Computed values

compound  symmetry  case  theory  remark  result
Ca3Mg4  P63/m  (0001) surface, 8.2 Å film  r²SCAN  -  mean distance to the nearest neighbour 3.332 Å; distance between the film's outermost nuclei 5.699 Å; shortest distance between two atoms 3.193 Å
Pt$_{3}$Al$_{2}$  P6$_{3}$/mmc, #194  (0001) facet, 13.0 Å thick  r²SCAN  -  work function 4.85 eV
Ga$_{2}$SnI$_{6}$  R3, #146  2D sheet, number of layers: 1  HSE06+D3  -  electron affinity 3.39 eV
Cr$_{3}$Se$_{8}$  R$\bar{3}$, #148  neutral chromium vacancy ($\mathrm{V_{Cr}}$), 33 atoms/cell  HSEsol  -  net spin moment of the cell 24 μB; largest spin moment on one atom 3.138 μB
PdCu$_{5}$  Cmmm, #65  (100) facet, 3.7 Å thick  PBEsol  -  surface energy 1.85 J/m²
Yb$_{2}$H$_{2}$BrCl  P4mm, #99  -  mBEEF  -  volume 18.7 Å³ per atom
Hf$_{2}$Zn$_{3}$Ga  Pmm2, #25  -  r²SCAN  -  lattice constant a 3.156 Å; lattice constant b 4.263 Å; lattice constant c 7.371 Å
Nb$_{4}$Rh  R$\bar{3}$m, #166  (10$\bar{1}$1) facet, 11.4 Å thick  HISS  doubtful: it includes the strain energy of another functional's geometry  surface energy 2.95 J/m²